With r2SCAN+rVV10, we obtain for a surface Mo atom (bonded to 10 Mo, and to Cl of the adsorbate; level with the adsorbate-free surface's top heavy atom; one of 3 alike) beside reacted SiMe3Cl (split into C3H9Si (on Mo) and Cl (on Mo)) on bare Mo(110) slab (coverage 0.89 × 10¹⁴ cm⁻²) (remark: other products may be lower) a shortest Mo–Mo bond length of 2.66 Å, a maximum Mo–Mo bond length of 3.15 Å and a bond length between surface Mo and adsorbate Cl of 2.58 Å.